Calculated properties

With r²SCAN, we obtain for Ag2ZnSiSSe3 [Cm] (+2.4% biaxial strain in the (001) plane, other dimensions held) (remark: doubtful) a hole mass (harmonic mean over directions) of 0.552 m_e.
With TASK, we obtain for RbAlP [C2/m] (+0.8% uniaxial strain along [010]) a hole mass (harmonic mean over directions) of 0.550 m_e.
With SevenNet-0 (machine-learned potential), we obtain for Ta8Nb2Pd [C2/m] a volume of 18.0 Å³ per atom.
Calculations on ScGaBr6 [Fm-3m] (on the lattice of YGaBr6) with HSE06 yield a computed band gap of 1.22 eV.